crystal; space group; case; method; remark; result
LuPt₂B; #180; -; r2SCAN+rVV10; -; "modulus of elasticity in shear 58 GPa; Young modulus 159 GPa"
TaMoB; P4/mbm; -; DFT-r2SCAN; -; net magnetic moment μ 0.0 μ_B/atom
La₃IrGe₂; #62; -; DFT-PBEsol; -; net magnetic moment μ 0.0 μ_B/atom
LiIn; Fd-3m; -; DFT-r2SCAN; -; "modulus of elasticity in shear 20 GPa; Young modulus 51 GPa"
In₂Se₅; #9; -; DFT-HSE06; -; "calculated smallest direct gap 1.97 eV; calculated SOC-corrected band gap 1.88 eV"
Hf₂CS MAX phase; #194; -; r2SCAN+rVV10; -; "ρ_calc 11.30 g/cc; signed distance to the hull of all other phases (positive above) -45 meV/atom; cohesive energy Ec 7.57 eV per atom; electronic density of states at the Fermi level N(EF) 0.14 per eV per atom"
LiCa₃SbO₆; #167; -; DFT-HSE06; -; "calculated smallest direct gap 5.82 eV; calculated SOC-corrected band gap 5.48 eV"
Sr₂InGe₃; #156; -; DFT-r2SCAN; -; "ρ_calc 5.17 g/cc; signed distance to the hull of all other phases (positive above) 66 meV/atom; cohesive energy Ec 3.46 eV per atom; electronic density of states at the Fermi level N(EF) 0.38 per eV per atom"
Ta2Mo5; R-3m; (10-10) surface; DFT-r2SCAN; -; γ_surf 3.2 J/m²
Ba4Rh; Cmmm; -; r2SCAN+rVV10; -; bulk modulus B 11 GPa
DyPd₂Ga; #62; (101)-oriented surface; DFT-r2SCAN; on (101), next to Dy and Pd; adsorption energy ΔE_ads of H₂S dissociated into neighboring fragments, calculated with r2SCAN -2.26 eV
In₃₁SbO₄₈; #146; -; r2SCANh; -; volume per atom 13 Å³ per atom